formula & symmetry & system & lab value & functional & remark & electron effective mass [electron masses] \\
\hline
CdInAsS & R3m & - & - & HSE & - & 0.08 \\
ZrO2 & Pnma & - & - & r2SCAN+rVV10 & - & 0.77 \\
RbNbCl6 & C2/m & on the lattice of RbVCl6 & - & r²SCAN & - & 1.61 \\
Be2Zn3S5 & R3m & at 2.5 GPa & - & GGA-PBEsol & - & 0.41 \\
ordered AlP0.2As0.4Sb0.4 & I-4m2 & on the lattice of Ga5PAs2Sb2 & - & r²SCAN & - & 0.24 \\
hexagonal WO3 & P6/mmm & - & WO3 (P21/c): electron mass = 0.9 m_e (298 K, approximate value) & SOGGA & - & 0.24 \\
Lu4Sn3PbO14 & R-3m & - & - & r²SCAN & - & 0.38 \\
C5H4Br2OS2 & C2/c & at 2 GPa & - & vdW-DF-cx & - & 1.28 \\
Mg2V2O7 & P-1 & -0.5% uniaxial strain along [010] & - & HSE & doubtful & 4.29 \\
LiLu2NbO6 & P21/c & - & - & r²SCAN & - & 1.34 \\
Mg2AlNbO6 & Fm-3m & - & - & r²SCAN & - & 0.35 \\
N2O & Pnma & +3.38% shear strain between [001] and [100] & - & HSE06+D3 & doubtful: the differences between the cells may be largely numerical noise or rounding & 1.58 \\
C2H8FN4O4P & Cc & -1.5% uniaxial strain along [001], other dimensions held & - & rVV10 & doubtful & 3.38 \\
NiTa2Cl12 & P-1 & -3.6% uniaxial strain along [100], other dimensions held & - & HSE & doubtful & 2.70 \\
HfSeCl2 & R3m & - & - & GLLB-SC & - & 0.71 \\
ordered LiSn0.5Ge0.5S2 & Cm & -0.5% biaxial strain in the (100) plane & - & GGA-PBEsol & - & 0.40 \\
LaYO3 & P-6m2 & -1.6% biaxial strain in the (0001) plane & - & LDA & - & 0.52 \\
Sb4TeSe3Cl4 & P3m1 & -2.4% biaxial strain in the (0001) plane, other dimensions held & - & BEEF-vdW & - & 0.26 \\
C8H2Cl4O4 & C2/m & at 1.5 GPa & - & BEEF-vdW & - & 2.51 \\
InGaAl3Sb5 & Cm & +0.8% biaxial strain in the (001) plane & - & r²SCAN & doubtful & 0.07 \\
BaCdH4F8 & F222 & - & - & GGA-PBEsol & - & 0.62 \\
K3SbO4 & P-43n & -3% biaxial strain in the (001) plane & - & r²SCAN & - & 0.50 \\
FrCsMnF5 & Pmmm & on the lattice of FrRbMnF5 & - & r²SCAN & doubtful & 7.81 \\
Mg2RuH6 & Fm-3m & at 6 GPa & - & GGA-PBEsol & - & 0.69 \\
Ag3TlTiS4 & P-43m & - & - & BLYP & - & 1.32 \\
K2AuCuSe2 & C2/m & -1.5% biaxial strain in the (010) plane & - & GGA-PBEsol & - & 0.36 \\
orthorhombic Bi2Se3 & - & -0.75% uniaxial strain along [010] & unstrained Bi2Se3 (trigonal, R-3m): electron mass = 0.15 m_e (density-of-states) & GGA-PBEsol & - & 0.19 \\
BiMoN3 & Ama2 & - & - & SCAN & - & 0.41 \\
C4H10Se & P1 & +1% biaxial strain in the (010) plane & - & rVV10 & doubtful & 0.94 \\
hcp Ar & P63/mmc & at 1 GPa & Ar (solid, Fm-3m) at ambient pressure: electron mass = 0.5 m_e (from Wannier series of Xe impurity, impurity exciton spectra) & LDA & - & 0.47 \\
Na2CdGeSe2Te2 & Fmm2 & - & - & r²SCAN & - & 0.19 \\
Ge2H6O2Se & Cmcm & - & - & r2SCAN+D3(BJ) & doubtful & 0.89 \\